Computed values

NbSi4C5 (#119), point defect N_C (site 2 of 3), 1/25 substitution / hybrid DFT (HSE06) (remark: doubtful: it includes the strain energy of another functional's geometry) / ΔE_sub -0.79 eV
ordered In0.75Ga0.25Bi (#215), point defect Si_Ga, 1/4 substitution / r2SCAN+SOC / ΔE_sub 1.11 eV